Simulation summary

DFT-PBEsol gives the point defect Nb_Ta[0] in Co1 Nb1 Ru5 Ta1 (P4/mmm, #123) (32-site supercell) a mean density of states in a window of roughly ±0.4 eV centred on EF of 1.105 states/eV per atom.

DFT-HSE06 predicts that a neutral Sc-on-In antisite (site 3 of 4) in ScIn4GaN6 (Cm) (36-atom cell) has a calculated maximum gap around the Fermi energy of 1.830 eV and a calculated HOMO-LUMO gap of 1.830 eV.